When B substituting for C (site 1 of 2) in NaLaC2O6 [Pmc21] (1 in 8) is calculated with DFT-r2SCAN, the lattice parameter a is 5.141 angstrom, the length of lattice vector b is 6.505 angstrom, the lattice constant c is 7.219 angstrom, the average nearest-neighbor distance at the 3-coordinate dopant site is 1.375 angstrom and the change in cell volume per atom is 0.871 %.
We ran DFT-r2SCAN on Zr substituting for Mo in MoB [C2/c] (1 in 14) and found that its lattice parameter a is 3.174 angstrom, its length of lattice vector b is 8.542 angstrom, its lattice constant c is 3.092 angstrom, its average nearest-neighbor distance at the 7-coordinate dopant site is 2.422 angstrom and its change in cell volume per atom is 1.748 %.
When Y substituting for Ra in Ra2SrPtO6 [Fm-3m] (1 in 8) is calculated with DFT-r2SCAN, the lattice parameter a is 8.589 angstrom, the average nearest-neighbor distance at the 12-coordinate dopant site is 2.846 angstrom and the change in cell volume per atom is -2.192 %.
When a Ca substitutional on Ti (Ca(Ti)) in Ti2InN MAX phase (site fraction 1/16) is calculated with DFT-PBEsol, the lattice parameter a is 3.095 angstrom, the lattice constant c is 13.90 angstrom, the average nearest-neighbor distance at the 3-coordinate dopant site is 2.302 angstrom and the change in cell volume per atom is 2.885 %.
When W substituting for Sc in ScTe [P63/mmc] (6.25% W) is calculated with DFT-r2SCAN, the lattice parameter a is 4.084 angstrom, the lattice constant c is 13.92 angstrom and the change in cell volume per atom is -1.389 %.
When triclinic CsHSe [P-1] is calculated with DFT-PBEsol, the lattice parameter a is 4.884 angstrom, the length of lattice vector b is 5.533 angstrom and the lattice constant c is 7.386 angstrom.
When Ge substituting for P in CsVP2S7 [C2] (1 in 6) is calculated with DFT-HSE06, the lattice parameter a is 8.686 angstrom, the length of lattice vector b is 9.731 angstrom, the lattice constant c is 7.157 angstrom, the average nearest-neighbor distance at the 4-coordinate dopant site is 2.213 angstrom and the change in cell volume per atom is 0.596 %.
We ran DFT-r2SCAN on cubic YRuIn3 [Pm-3m] and found that its lattice parameter a is 6.834 angstrom.
When a Si substitutional on Ga (Si(Ga)) (site 6 of 7) in rhombohedral Ga7AlP2As6 [R3m] (site fraction 1/21) is calculated with DFT-r2SCAN, the lattice parameter a is 3.983 angstrom, the lattice constant c is 77.50 angstrom, the average nearest-neighbor distance at the 4-coordinate dopant site is 2.384 angstrom and the change in cell volume per atom is 0.225 %.
We ran DFT-HSE06 on an As substitutional on N (As(N)) (next to 3 B) in orthorhombic AlB4N5 [Imm2] (site fraction 1/25) and found that its lattice parameter a is 2.679 angstrom, its length of lattice vector b is 13.50 angstrom, its lattice constant c is 3.813 angstrom, its average nearest-neighbor distance at the 3-coordinate dopant site is 1.885 angstrom and its change in cell volume per atom is 4.049 %.
We ran DFT-r2SCAN on Al substituting for Cd in Ag2CdSnSe4 [Pm] (1 in 4) and found that its lattice parameter a is 6.985 angstrom, its length of lattice vector b is 4.286 angstrom, its lattice constant c is 7.455 angstrom, its average nearest-neighbor distance at the 4-coordinate dopant site is 2.411 angstrom and its change in cell volume per atom is -1.350 %.
We ran DFT-r2SCAN on a Bi substitutional on Se (Bi(Se)) in tetragonal Cu2GaAlSe4 [I-42m] (site fraction 1/16) and found that its lattice parameter a is 5.565 angstrom, its lattice constant c is 11.43 angstrom, its average nearest-neighbor distance at the 4-coordinate dopant site is 2.630 angstrom and its change in cell volume per atom is 2.033 %.